Simulation summary

compound & space group & system & theory & remark & result \\
\hline
rhombohedral perovskite LaAlO$_{3}$ & - & N–Si complex (NO–SiAl) & HSE06 & - & transition level above valence band (+4/+1) 1.26 eV; transition level below conduction band (+4/+1) 4.20 eV; transition level above valence band (+1/0) 1.72 eV; transition level below conduction band (+1/0) 3.75 eV \\
hexagonal antiperovskite Ba3SbN & P63/mmc & Ba vacancy & HSE06 & - & transition level above valence band (+2/+1) 0.35 eV; transition level below conduction band (+2/+1) 1.08 eV \\
spodumene (LiAlSi$_{2}$O$_{6}$) & - & Li-site Ni (NiLi) & r²SCAN with HSE06 band edges & further charges may be stable & transition level above valence band (+2/+1) 0.36 eV \\
LiNbO3-type MgTiO$_{3}$ & R3c, no. 161 & Mg-site vacancy (VMg) & HSE06 & - & transition level above valence band (+4/+3) 0.46 eV; transition level below conduction band (+4/+3) 4.65 eV; transition level above valence band (+2/+1) 1.14 eV \\
inverse spinel Mg2SnO4 & Imma & Mg vacancy, site 4c at 0.25 0.25 0.25 & HSE06 & - & transition level above valence band (-1/-2) 2.02 eV; transition level below conduction band (-1/-2) 2.46 eV \\
BaAg$_{2}$SnSeS$_{3}$ & P1, no. 1 & S-site F (FS), site 1a at 0.56 0.65 0.48 & HSE06 & - & transition level above valence band (+1/-1) 0.40 eV; transition level below conduction band (+1/-1) 0.81 eV \\
Hf$_{3}$O$_{3}$N$_{2}$ & Cmcm, no. 63 & Hf-site Cr (CrHf), site 8f at 0 0.14 0.56 & r²SCAN with HSE06 band edges & - & transition level above valence band (+2/+1) 0.75 eV; transition level below conduction band (+2/+1) 3.82 eV \\
TlGeS$_{2}$ & Pnma, no. 62 & H at an interstitial site (H$_\text{i}$) & DD-RSH-CAM & - & transition level above valence band (+1/-1) 1.74 eV; transition level below conduction band (+1/-1) 0.57 eV \\
ordered Sr$_{0.5}$Ca$_{1.5}$Ge & Pmc2$_{1}$, no. 26 & H at an interstitial site (H$_\text{i}$) & HSE06 & - & transition level above valence band (+1/-1) 0.25 eV; transition level below conduction band (+1/-1) 0.57 eV \\
CdInAsS & R3m, no. 160 & As-site vacancy (VAs) & DD-RSH-CAM & - & transition level above valence band (+3/+1) 0.14 eV; transition level below conduction band (+3/+1) 0.95 eV \\
TlDySe$_{2}$ & R$\bar{3}$m, no. 166 & Tl-site Pb (PbTl) & HSE06 & 4f levels left out & transition level above valence band (+1/0) 1.24 eV; transition level below conduction band (+1/0) 0.46 eV; transition level above valence band (0/-1) 1.34 eV; transition level below conduction band (0/-1) 0.36 eV \\
AgBiF$_{4}$ & P4/mmm, no. 123 & F-site S (SF) & HSE06 & - & transition level above valence band (+1/0) 1.04 eV \\
RuMo$_{2}$Se$_{4}$ & P$\bar{1}$, no. 2 & H at an interstitial site (H$_\text{i}$) & HSE06 & - & transition level above valence band (+1/0) 0.73 eV; transition level below conduction band (+1/0) 0.19 eV \\
tetragonal scheelite BiVO$_{4}$ & - & vanadium-site vacancy (v$_\text{V}$) & r²SCAN with HSE06 band edges & - & transition level above valence band (+2/-1) 1.27 eV; transition level below conduction band (+2/-1) 2.01 eV \\
CdSnSbP & Cc, no. 9 & Sn-site Ni (NiSn) & HSE06 & - & transition level above valence band (0/-1) 0.05 eV; transition level below conduction band (0/-1) 0.54 eV; transition level above valence band (-1/-2) 0.42 eV; transition level below conduction band (-1/-2) 0.17 eV \\
chalcopyrite ZnGeAs$_{2}$ & I$\bar{4}$2d, no. 122 & Zn-site vanadium & HSE06 & - & transition level above valence band (+1/0) 0.51 eV; transition level below conduction band (+1/0) 0.52 eV \\